Formula  Case  Method  Remark  Initial-state O 1s binding-energy shift (relative to its element's mean in the defect-free film) [eV]  Initial-state O 1s binding-energy shift (relative to the same atom without the defect) [eV]
amorphous InGaZnO4  O atom (bonded to 2 In and 2 Ga; 3.80 Å from the defect) at interstitial H (charge -1; as H on metal; nearest metals Ga at 1.9 Å, In at 1.9 Å, Ga at 3.2 Å, Ga at 3.2 Å and Ga at 3.4 Å)  DFT (r2SCAN)  not checked against measurements; a learned potential made the glass; usually not the lowest form at this charge; includes a lasting rearrangement of the glass; without the cell's charged background, about 0.2 eV higher per unit of positive charge; with the core hole its sign may differ  0.01  -0.11